Compound & System & Functional & Remark & Result \\
\hline
pristine Cu(111) & intact adsorbed RuO4, surface coverage 1.14 nm⁻² & r2SCAN on r2SCAN+rVV10 geometries & - & work function after adsorption 5.48 eV \\
free-standing (011) slab of polar orthorhombic (Pca21) HfO2 with 8 cation layers & P ∥ c, NH2⁻(ads) on the P+ face and H⁺(ads) on the P− face, 1 of each per 37 Å² cell & HSE06 on r2SCAN+rVV10 geometries & not checked against measurements; sensitive to the arrangement of H & vacuum level step across the film (positive-polarization side minus negative-polarization side) 1.12 eV \\
reaction GeH3(SiH3)(g) + e⁻ → GeH3⁻(g) + SiH3⁺(g) + e⁻ & - & B2GP-PLYP-D3(BJ)//ωB97X-D3(BJ) & not checked against measurements & thermochemical onset at 0 K 9.60 eV \\
wurtzite-type AlN with scandium on 41.7% of the cation sites, segregated to every second (0001) plane & mechanically free, Al28Sc20N48 cell, homogeneous polarity inversion along the layered hexagonal pathway & DFT (PBEsol) & the same calculation in r2SCAN+rVV10 missed its lab check; real films switch at far lower fields & intrinsic coercive field from the maximum slope of the switching path, forward 9.4 MV/cm; backward intrinsic coercive field (maximum-slope estimate from the switching path) 9.4 MV/cm \\